First-principles data

DFT (PBEsol) run on InGaBP₃ (Cm) finished: average volume per atom = 18.3 Å3/atom
r2SCAN meta-GGA run on Cd₄HgSe₅ (I4̄) (remark: doubtful) finished: κ_L,c(300 K) = 1.736 W/(m K)